DFT results

Crystal  System  Theory  Remark  Energy of the transition state relative to the neutral passivated site alone and H2O in the gas [eV]
Si-centred dangling bond with mixed Si₂Ge back-bonding in HfO₂/SiO₂/Si₀.₇₅Ge₀.₂₅(001) strained to Si  0.4 Å into the Si0.75Ge0.25 from interface 1, the upper (001) face of Si0.75Ge0.25 against SiO2, total charge 0, reaction: Si-H + H2O → Si-OH + H2  r2SCAN+rVV10  one path at one site in one model; more than one step, with one saddle converged; not checked against measurements  1.11
a Si dangling bond (backed by two Si and one O) near the interface of HfSiO4 on Si(001)  0.6 Å into the Si from interface 2, the lower (001) face of Si against HfSiO4, total charge 0, reaction: Si-Cl + H2O → Si-OH + HCl  r2SCAN  one path at one site in one model; more than one step, with one saddle converged; not checked against measurements  0.63